Q: What does r2SCAN+rVV10 give for the ligand transfer F* + AlCl(CH3)2 → Cl* + AlF(CH3)2, which hands Cl to a top Li atom (originally bonded to 5 F) on LiF(100) (1.18 nm² cell)?
A: The d(Cl–Li) of the new bond in the product is 2.36 Å.